Simulation summary

- TaMo (Pm-3m): MS2 formation energy -0.19 eV/atom